Calculated properties

r2SCAN with a full core hole run on amorphous InGaZnO4 (a-InGaZnO4), O atom (neighbours Ga at 1.85 Å (which has 4 O), Ga at 1.92 Å (5 O), Zn at 1.93 Å (4 O)), defect-free, melt-quenched sample 4, broadened by 1 eV, energy scale aligned to the experimental peak of ZnO (remark: not checked against measurements; a learned potential made the glass) finished: σ_peak (O K-edge absorption, 1st of 2 peaks) = 1.19 Mb, oxygen K-edge photoabsorption cross section at peak 2 of 2 = 0.71 Mb